Simulation summary

hexagonal SiGe in P6₃/mmc by DFT-r2SCAN -> mean atomic volume 17.9 Å³/atom